Within AM05, hexagonal Ge1 Hf3 Si2 Zr3 in P-62m, No. 189 is found to have a density of states within about 0.4 eV of the Fermi energy of 0.671 states/eV per atom.

A Br substitutional on F (2-fold site) in monoclinic strontium yttrium fluoride SrYF5 in C2/c, No. 15 (1 in 20) was studied in WC (remark: doubtful: it includes the strain energy of another functional's geometry), where its substitutional energy equals 3.68 eV.

Within LDA, orthorhombic ordered In0.125Ga0.125Al0.75P0.5As0.5 in Imm2, No. 44 (remark: doubtful: it includes the strain energy of another functional's geometry) is found to have an enthalpy of formation of -0.46 eV atom⁻¹.

Within HISS, a (001) slab of tetragonal hafnium cobalt germanide HfCo4Ge6 in I-42m, No. 121 (12.8 Å film) is found to have a WF of 5.27 eV.